Simulation summary

[PET-OMat-S (machine-learned potential)] orthorhombic chromium monoboride, -1% strain applied along the [010] axis: E(ε) − E(0) = 1.485 meV per atom, uniaxial normal stress (compression negative) = -5.600 GPa
[PW91] GeSSe, 2D sheet, uniaxial ΔL/L_0 = -1.2% along the in-plane direction orthogonal to a shortest lattice vector: E(ε) − E(0) = 1.026 meV per atom, uniaxial stress (tension positive) = -0.521 N/m
[SevenNet-0 (machine-learned potential)] GeSi₃ [Imm2, no. 44], biaxial ε_∥ = +1.5%, (010) plane: E(ε) − E(0) = 4.391 meV per atom, average in-plane stress (tensile positive) = 2.147 GPa
[PBEsol] La₄ZnAs₄O [P4̄3m, no. 215], biaxial ε_∥ = +3%, (001) plane: E(ε) − E(0) = 17.80 meV per atom, average in-plane stress (tensile positive) = 3.733 GPa